Simulation summary

rev-vdW-DF2 gives HCl/Cl-covered δ-Ni2Si(100) (b < a < c, Ni-terminated, 5.7 Cl/nm²) (1.05 nm² cell) (remark: an adsorbed state may be short-lived) a shortest adsorbate-to-substrate Cl–Ni bond distance of 2.28 angstrom and an adsorbate Cl–H bond length of 1.36 angstrom.